{"formula": "In6SbAs2P3", "sg": "P31m", "xc": "PBEsol", "remark": "doubtful: it includes the strain energy of another functional's geometry", "energy of formation [eV per atom]": -0.15}
{"formula": "Mo2S3Se", "sg": "C2/m", "xc": "PET-MAD-S 1.6+D3(BJ) (machine-learned potential)", "energy of formation [eV per atom]": -0.99}